| Crystal | Symmetry | System | Method | Remark | Result |
|---|---|---|---|---|---|
| methylated silica glass (SiCOH) with three Si atoms per methyl group (simulation cell Si30C10O55H30) | - | reaction Si-O + H2O → Si-OH + H-O of one molecule with one Si-O bond, breaking one 1.62 Å bond, chosen for its low saddle-point energy, between an attacked Si with 4 O ligands and a leaving O linking 2 Si at an angle of 122° | transition-state theory on r2SCAN+rVV10 | not checked against measurements; the glass is a bond-switching model; no tunnelling or back reaction | log₁₀ A (pre-exponential factor A in s⁻¹, with zero-point correction, 25 °C) 12.5; log10(k/s⁻¹) at 400 °C, with the molecule already next to the bond 4.5; decadic logarithm of the rate in s⁻¹, normalised per bond, with the dissolved molecules in equilibrium with 1 bar of gas at 400 °C 1.3; log₁₀ A (pre-exponential factor A in s⁻¹, with zero-point correction, 400 °C) 11.5; log10(k/s⁻¹) at 900 °C, with the molecule already next to the bond 7.2; decadic logarithm of the rate in s⁻¹, normalised per bond, with the dissolved molecules in equilibrium with 1 bar of gas at 900 °C 3.1 |
| polar orthorhombic HfO2 | Pca21, No. 29 | Si(O) center, Wyckoff position 4a, coordinated by 3 Hf and 1 O at 2.21 Å on average, most favourable growth limit, μ_Si − μ_Si(element) = 0 eV and μ_O − μ_O(element) = -4.82 eV | r2SCAN with HSE06 band edges | an unsure finite-size correction; not checked against measurements | formation energy (charge +6, Fermi level at VBM) -15.27 eV; formation energy (charge +5, Fermi level at VBM) -11.65 eV; formation energy (charge +4, Fermi level at VBM) -8.54 eV; defect formation energy at mid-gap 2.98 eV |
| F-intercalated hcp Ru(0001) / hcp Ru(0001) junction at 3.5 F atoms per nm² | - | lower layer first, close-packed rows parallel | PBEsol + Landauer transport | the same calculation in r2SCAN missed its lab check on sharp joins of pure metals; an idealized interface | areal resistance 0.220 fΩ m²; 1 − T̄ (T̄ = mean electron transmission probability) 27.1 %; specific Landauer conductance (per unit area) 1.231 ×10¹⁵ S/m² |
| pristine surface of amorphous InGaZnO4 | - | surface O atom (bonded to Ga, Zn and In, and to Mg of the adsorbate; 2.0 Å below the adsorbate-free surface's top heavy atom) beside reacted MgCp2 (split into C5H5Mg (on O and Zn) and C5H5 (on In)), adsorption density 0.86 nm⁻² | PBEsol ΔSCF on r2SCAN+rVV10 geometries | its lab check passed, but had no case like this; one small patch, and a learned potential made the glass; other products may be lower | O 1s binding energy (referenced to the vacuum level of the adsorbate-free surface, calibrated to one measured line) 536.39 eV; O 1s BE shift from the substrate signal 0.31 eV |
| a-Ta2O5 slab with 4.7 surface OH per nm² | - | reaction O-H* + Ru(PhEt)(Et-chd) → O-Ru(Et-chd)(PhEt·H)* (Ru(PhEt)(Et-chd) = (1-ethyl-1,4-cyclohexadiene)(ethylbenzene)ruthenium), 1.27 nm² of surface per supercell | r2SCAN+rVV10 | not checked against measurements; one patch of a glass that a learned potential made; the path runs on past a lower product; the slab has a lower form | reaction energy from the separated reactants to the adsorbed products -0.95 eV |
| gas-phase reaction ZnH(NEtMe) → ZnH2 + MeN=CHMe | - | - | ωB97M-V//PBE0-D3(BJ) | not checked against measurements | heat of reaction at 298 K (ΔH, negative if exothermic) 88.8 kJ mol⁻¹; reaction free energy at 298 K and 1 bar 47 kJ mol⁻¹; reaction free energy at 500 K and 1 bar 18 kJ mol⁻¹; reaction free energy at 700 K and 1 bar -11 kJ mol⁻¹ |
| the Σ19 (331)[1-10] symmetric tilt grain boundary in rock-salt TiN | - | - | r²SCAN | - | r_max of interstitial sites (site centre to nearest nucleus) 1.98 Å |
| SiC | P63mc, No. 186 | substitutional In on the Si site at the (4,4) quadruple Shockley stacking fault on the (0001) plane, polytype 4H, Zhdanov numbers along the outward normal of the Si face, net charge -1 | PBEsol on rescaled r2SCAN geometries (VASP) | not checked against measurements; uncertain by about 0.01 eV from the potential step across the fault | segregation energy (on the site nearest the fault plane, negative if bound, from the bulk's hexagonal site, from the side of the polar fault on which the guest's energy is lower) 0.122 eV |
| Si-I | - | In(Si)–Al(Si) center, charge -1, spin 1/2, about C3v symmetry, nucleus: Si with 3 Si at 2.33 to 2.34 Å and 1 In at 2.52 Å, 4.17 Å from the atom with the most spin, mean of 3 alike | r2SCAN on HSE06 geometries | the isotropic part lacks core polarization | Fermi-contact hyperfine coupling a for silicon-29 -8.80 MHz; silicon-29 dipolar hyperfine coupling constant (A∥ − A_iso)/2 -3.47 MHz |
| B-substituted wurtzite AlN (16.7% cation-site substitution) | - | (0001) growth plane, -2% biaxial strain, one quasi-random Al40B8N48 simulation cell, free of domain walls | LDA | the same calculation in r2SCAN+rVV10 missed its lab check; linear only in small strains; functionals disagree widely | effective piezoelectric coefficient d33,f of a clamped film along the film normal 1.83 pm/V |
| fluorine-on-oxygen substitutional defect in amorphous indium-gallium-zinc oxide (In:Ga:Zn molar ratio of 1:3:2) | - | on a threefold O site with Ga neighbors at 1.87, 1.87 and 1.88 Å in the pristine host, Fermi energy at the conduction band edge, with respect to ½F2 and ½O2 | HSE06 (relaxed in HSE06) | a learned potential made the glass; not checked against measurements; one site in one model | formation energy of the defect in the +1 charge state 0.53 eV; formation energy of the defect in the -1 charge state 1.56 eV |
| amorphous Al2O3 on ZnO(11-20) | - | Al atom (bonded to 4 O at 1.77 to 1.79 Å; 0.8 Å into the amorphous Al2O3 from the interface) in a stack | HSE06 | one small model of the interface | aluminum partial atomic charge (IAO scheme, ground state) 1.22 e |
| the reaction MoO2Br2* → MoOBr2* + O* on Mo(111) | - | - | rev-vdW-DF2 | this method puts whole depositions too far uphill | surface reaction energy ΔE, each adsorbate in its own cell 0.03 eV |
| the gas-phase dissociation CuCl(NH2) → Cu(NH2) + Cl | - | - | PBE0-D3(BJ)//ωB97X-D3(BJ) | not checked against measurements; the double hybrid and the other functionals disagree | 0 K bond dissociation energy 3.65 eV |
| amorphous Al2O3 with 7.2 OH per nm² | - | reaction O-[C3H9Si]* + Mo(MeCp)(CO)2(NO) → O-Mo(CO)2(NO)* + [C3H9Si]MeCp (Mo(MeCp)(CO)2(NO) = dicarbonyl(methylcyclopentadienyl)(nitrosyl)molybdenum) at a full inhibitor layer of (dimethylamino)trimethylsilane (bound by SiMe3(NMe2) + H* → SiC3H9* + C2H7N; 2.7 per nm²), less one molecule per cell,, 1.11 nm² cell | r2SCAN+rVV10 | one patch of a glass that a learned potential made; the slab has a lower form | Si–C distance of the forming or breaking bond in the activated complex 2.28 Å; Mo–O distance of the forming or breaking bond in the activated complex 2.22 Å; Si–O distance of the forming or breaking bond in the activated complex 1.84 Å; shortest reacting Mo–C distance at the TS (of 5) 2.44 Å; largest of 5 reacting Mo–C interatomic distances at the saddle point 3.11 Å |
| hexagonal ZnO (P63mc) with Ge substituting for 2.78% of the Zn atoms (1.2×10²¹ cm⁻³) | - | regularly spaced neutral dopants, constrained to the pristine r2SCAN cell, no SO coupling | LAK on r2SCAN geometries | the same calculation in HSE06 missed its lab check; the Fermi level is uncertain | Fermi energy EF above the valence-band maximum (VBM) 2.928 eV; upward shift of the absorption onset energy 1.675 eV |